Simulation summary

Calculations on Fe6AlAsN2 in I-42m with PET-OMat-S (machine-learned potential) yield a volume of 10.7 Å³/atom.
With PBEsol, we obtain for Cd1 S4 Zn3 in Amm2, #38 a volume of 21.6 Å³/atom.
With r2SCAN, we obtain for In1 N6 Sc5 in C2/m, #12 a volume of 11.7 Å³/atom.
Calculations on Sb2InP3 in P-6m2 with MACE-MPA-0 (machine-learned potential) yield a volume of 27.6 Å³/atom.
With r2SCAN, we obtain for Pb2 S3 Se1 Sn2 in Fmm2, #42 a volume of 26.7 Å³/atom.
Calculations on Ga1 O3 Sc1 in R3c, #161 with SevenNet-0 (machine-learned potential) yield a volume of 11.0 Å³/atom.
With MACE-MPA-0 (machine-learned potential), we obtain for Cd1 Se2 Zn1 in P3m1, #156 a volume of 26.9 Å³/atom.
Calculations on In4Ga2AsP5 in Cm with LDA yield a volume of 23.5 Å³/atom.